a-SiO2 with a surface OH coverage of 4.1 per nm², reaction O-[C5H10F3Si]* + MoO2Cl2 → O-MoOCl2(O[C5H10F3Si])* at a full inhibitor layer of (dimethylamino)dimethyl(3,3,3-trifluoropropyl)silane (bound by SiMe2(C2H4CF3)(NMe2) + H* → SiC5H10F3* + C2H7N; 2.1 per nm²), 1.45 nm² slab cell, gas phase at 10 Pa
functional: transition-state theory on rev-vdW-DF2//r2SCAN+rVV10
remark: not checked against measurements; an unconfirmed saddle; one patch of a glass that a learned potential made; the product can fall back, so it assumes a further step that takes 1 s; the slab has a lower form; with estimated vibrations
log10 of the net rate per site in s⁻¹ at 250 °C, ignoring competing reactions: -16.3
log10 of the net rate per site in s⁻¹ at 400 °C, ignoring competing reactions: -13.5
log10 of the net rate per site in s⁻¹ at 550 °C, ignoring competing reactions: -13.5

clean (111) facet of Cu, pentakis(dimethylamido)tantalum adsorbed on a full inhibitor layer of aniline (bound by aniline → C6H6N* + ½ H2; 5.4 per nm²), 1.48 nm² slab cell, gas phase at 10 Pa
functional: transition-state theory on rev-vdW-DF2//r2SCAN+rVV10
remark: not checked against measurements; with estimated vibrations
log10(θ) at adsorption-desorption equilibrium for the intact molecule, 250 °C, reactions ignored: -11.2

bare Rh(111), full inhibitor layer of aniline (bound by aniline → C6H6N* + ½ H2), 0.99 nm² cell, 3.0 molecules per nm²
functional: r2SCAN+rVV10
average N-Rh bond length to the surface: 2.13 Å
average C-Rh bond length to the surface: 2.18 Å
mean fragment charge (Bader) for the largest adsorbed piece of a molecule: -0.45 e
μ_cell(inhibited) − μ_cell(uninhibited), positive for the positive end outward: 0.82 e Å

clean (0001) facet of Ru, TiBr4 adsorbed on a full inhibitor layer of butanethiol (bound by BuSH → C4H9S* + ½ H2; 5.7 per nm²), less one molecule per cell,, supercell area of 1.57 nm²
functional: r2SCAN+rVV10
remark: it binds more strongly between the inhibitors; the adsorbed precursor is ionized, so this holds only at about one per cell
minimum interatomic distance between Br of the adsorbed molecule and H of the inhibitor layer: 2.85 Å
height of the precursor Ti atom above the topmost heavy atom of the undisturbed layer: 0.7 Å
net QTAIM (Bader) charge of the adsorbed species: -0.51 e

bare TiN(100), reaction [C4H9S]* + InMe3 → Me* + [C4H9S]InMe2 (InMe3 = trimethylindium) at a full inhibitor layer of butanethiol (bound by BuSH → C4H9S* + ½ H2; 5.6 per nm²), less one molecule per cell,, 1.78 nm² cell, gas at 10 Pa
functional: transition-state theory on rev-vdW-DF2//r2SCAN+rVV10
remark: not checked against measurements; from a constrained structure, not a true saddle; the products lie above the transition state; the reference layer relaxed to a lower form; the top may be a constrained point on the way into the layer; with estimated vibrations
log10 of the reactive uptake coefficient at 250 °C: -10.1

hexagonal-phase La2O3(0001) hydroxylated to 10.0 OH groups/nm², reaction O-H* + Hf(NMe2)4 → O-Hf(NMe2)3* + HNMe2 (Hf(NMe2)4 = tetrakis(dimethylamido)hafnium), 1.20 nm² slab cell, gas phase at 10 Pa
functional: transition-state theory on rev-vdW-DF2//r2SCAN+rVV10
remark: this method missed its lab check on sticking probabilities; a lower path may exist; includes a rearrangement of the surface; other bonds change too; the slab has a lower form; the surface has many forms, and lower ones may exist
Arrhenius activation energy of the surface reaction starting from the adsorbed state at 250 °C: 0.05 eV
log10(k/s⁻¹) from the adsorbed state at 250 °C: 12.4

clean (110) facet of W, tetrakis(dimethylamido)hafnium adsorbed on a full inhibitor layer of butanethiol (bound by BuSH → C4H9S* + ½ H2; 6.1 per nm²), less one molecule per cell,, supercell area of 1.48 nm²
functional: rev-vdW-DF2//r2SCAN+rVV10
remark: not checked against measurements; the reference layer relaxed to a lower form
E_ads of the molecule (negative = bound): -0.57 eV

Si(100)-(2×1), with one H on each dimer atom, carrying the product of Ru(PhEt)(Et-chd) → Ru(PhEt)* + Et-chd, H2 adsorbed, supercell area of 1.18 nm²
functional: transition-state theory on ωB97M-V//r2SCAN+rVV10
remark: not checked against measurements; the precursor's own reaction is doubtful
activation energy of non-dissociative desorption at 250 °C (Arrhenius): 0.03 eV
lg(k_des/s⁻¹), molecular desorption, T = 150 °C: 12.1
lg(k_des/s⁻¹), molecular desorption, T = 250 °C: 12.2
lg(k_des/s⁻¹), molecular desorption, T = 350 °C: 12.2
lg(k_des/s⁻¹), molecular desorption, T = 450 °C: 12.2

bare CoSi2(111), ending in a Si-Co-Si trilayer versus amorphous Si3N4 with 4.3 NH2 and 4.3 NH per nm², initial uptake of MoF6 with no inhibitor, precursor supplied at 10 Pa
functional: transition-state theory on r2SCAN+rVV10 (no better than guessing on published processes)
remark: this method missed its lab check on sticking probabilities; first steps on ideal surfaces, not a film's selectivity; one patch of a glass that a learned potential made; the slab has a lower form; this approach missed its lab check on selectivity; uptake on CoSi2(111) may be too high
orders of magnitude in uptake-rate ratio, CoSi2(111) over Si3N4, at 250 °C: 0.2
orders of magnitude in uptake-rate ratio, CoSi2(111) over Si3N4, at 400 °C: 1.0
orders of magnitude in uptake-rate ratio, CoSi2(111) over Si3N4, at 550 °C: 1.7

amorphous Ta2O5 with 4.7 OH per nm², carrying the product of O-H* + MoCp2H2 → O-MoH(C5H5)2* + H2, reaction MoH(C5H5)2* + H2 → MoH2(C5H5)* + CpH, 1.27 nm² cell, gas at 10 Pa
functional: transition-state theory on rev-vdW-DF2//r2SCAN+rVV10
remark: not checked against measurements; one patch of a glass that a learned potential made; the precursor's own reaction is doubtful; the slab has a lower form
log10(k/s⁻¹) from the adsorbed state at 250 °C: -7.6

bare C54 TiSi2(001) surface, reaction Hf(MeCp)2Me2 → C14H19Hf* + H* (by C-H scission; Hf(MeCp)2Me2 = dimethylbis(methylcyclopentadienyl)hafnium), supercell area of 1.57 nm²
functional: optB88-vdW//r2SCAN+rVV10
remark: not checked against measurements; other bonds change too; the slab has a lower form
reaction energy with the products still adsorbed, referenced to the separated reactants: -0.90 eV

m-HfO2(-111) with surface hydroxyls present as bridging OH (2.3 nm⁻²) and terminal OH (2.3 nm⁻²), bis(ethylcyclopentadienyl)ruthenium adsorbed on a full inhibitor layer of (dimethylamino)trimethylsilane (bound by SiMe3(NMe2) + H* → SiC3H9* + C2H7N; 3.1 per nm²), less one molecule per cell,, 1.31 nm² slab cell, gas phase at 10 Pa
functional: transition-state theory on ωB97M-V//r2SCAN+rVV10
remark: not checked against measurements; the reference layer relaxed to a lower form; with estimated vibrations
log10(θ) at adsorption-desorption equilibrium for the intact molecule, 250 °C, reactions ignored: -6.4

non-crystalline Si3N4 with 4.3 surface NH2 and 4.3 surface NH per square nanometer, reaction C11H19O2* + H2O → Hthd + OH* at a full inhibitor layer of 2,2,6,6-tetramethyl-3,5-heptanedione (enol) (bound by Hthd + NH2* → C11H19O2* + NH3; 1.7 per nm²), 1.16 nm² slab cell, gas phase at 10 Pa
functional: transition-state theory on r2SCAN+rVV10
remark: this method missed its lab check on layers' densities and losses; its edge-sharing tetrahedra may be unusually reactive; one patch of a glass that a learned potential made; the slab has a lower form
log10 of the reactive uptake coefficient at 250 °C: -10.2

disordered RuO2 layer on Ru(0001), with 3.8 OH per nm² (a model of ruthenium's native oxide), MoCl5 adsorbed on a full inhibitor layer of butanethiol (bound by BuSH + OH* → C4H9S* + H2O; 3.8 per nm²), 1.57 nm² cell
functional: r2SCAN+rVV10
remark: one patch of a glass that a learned potential made; the adsorbed precursor is ionized, so this holds only at about one per cell
minimum interatomic distance between Cl of the adsorbed molecule and H of the inhibitor layer: 2.63 Å
height of the precursor Mo atom above the topmost heavy atom of the undisturbed layer: -0.7 Å
net QTAIM (Bader) charge of the adsorbed species: -0.58 e

Si0.5Ge0.5(100), with OH on each dimer's Si and H on its Ge, on alternate sides of the row, reaction Ge-H* + MoOCl4 → Ge-MoOCl3* + HCl, 1.22 nm² cell
functional: rev-vdW-DF2//r2SCAN+rVV10
remark: r2SCAN+rVV10 missed its lab check on barriers; an electron probably moves on adsorption; one random arrangement of the alloy
transition-state energy relative to the adsorbed state: 0.92 eV

a-Al2O3 with a surface OH coverage of 7.2 per nm², H2 adsorbed on a full inhibitor layer of butyltrihydroxysilane (bound by Si(nBu)(OH)3 + OH* → SiC4H11O3* + H2O; 3.6 per nm²), supercell area of 1.11 nm²
functional: transition-state theory on r2SCAN+rVV10
remark: this method missed its lab check on layers' densities and losses; one patch of a glass that a learned potential made; the slab has a lower form
log10 of the prefactor of molecular desorption in s⁻¹ at 250 °C: 12.1
lg(k_des/s⁻¹), molecular desorption, T = 250 °C: 12.9
lg(k_des/s⁻¹), molecular desorption, T = 350 °C: 12.8
lg(k_des/s⁻¹), molecular desorption, T = 450 °C: 12.7

amorphous Si2N2O with 1.7 NH2, 3.4 OH and 3.4 NH per nm², reaction O-H* + Hf(NMe2)4 → O-Hf(NMe2)3* + HNMe2 (Hf(NMe2)4 = tetrakis(dimethylamido)hafnium) at a full inhibitor layer of (dimethylamino)trimethylsilane (bound by SiMe3(NMe2) + H* → SiC3H9* + C2H7N; 2.5 per nm²), less one molecule per cell,, 1.18 nm² cell, gas at 10 Pa
functional: transition-state theory on HSE06-D3(BJ)//r2SCAN+rVV10
remark: not checked against measurements; its edge-sharing tetrahedra may be unusually reactive; one patch of a glass that a learned potential made; the slab has a lower form; with estimated vibrations
log10 of the net rate per site in s⁻¹ at 150 °C, ignoring competing reactions: -3.9
log10 of the net rate per site in s⁻¹ at 250 °C, ignoring competing reactions: -4.5
log10 of the net rate per site in s⁻¹ at 350 °C, ignoring competing reactions: -4.8

H-terminated Ge(100)-(2×1), one H per surface dimer atom, reaction Si2H6 → SiH2(SiH3)* + H*, 1.28 nm² slab cell, gas phase at 10 Pa
functional: transition-state theory on HSE06-D3(BJ)//r2SCAN+rVV10
remark: r2SCAN+rVV10 missed its lab check on sticking probabilities; with estimated vibrations
log10(k/s⁻¹) from the adsorbed state at 250 °C: -5.8